Task: estimate the DFT (r2SCAN) result for an O atom (bonded to 3 Ga; 2.08 Å from the defect) at an O vacancy (charge 0; the missing O was bonded to 3 Ga; nearest metals Ga at 1.5 Å, Ga at 1.5 Å, Ga at 2.0 Å, Ga at 3.2 Å and Zn at 3.3 Å) in amorphous GaZnO_x (Ga/Zn = 5/1) (remark: not checked against measurements; a learned potential made the glass; with the core hole its sign may differ).
Answer: initial-state oxygen 1s core-electron binding energy minus its mean value in the film without defects -0.50 eV and initial-state ΔBE(O 1s) vs. the same atom without the defect 0.01 eV